Br3 F1 (space group Cm) | r2SCAN+rVV10 | theoretical density 4.07 g/cm^3 | atomisation energy per atom 1.61 eV/atom
NaSb3O4I2 (space group P1) | r²SCAN | theoretical density 5.07 g/cm^3 | energy above the convex hull of competing phases 38 meV per atom | atomisation energy per atom 3.50 eV/atom
hexagonal LiZnSb (space group P63mc) | r2SCAN+rVV10 | theoretical density 5.39 g/cm^3 | energy above the convex hull of competing phases -52 meV per atom | atomisation energy per atom 2.47 eV/atom [measured: density 5.222 g/cm³ (GaGeLi type)]
Ga1 K2 Na1 P2 (space group Ibam) | vdW-DF3-opt2 | theoretical density 2.58 g/cm^3 | energy above the convex hull of competing phases -55 meV per atom [measured: density 2.521 g/cm³ (orthorhombic, X-ray density)]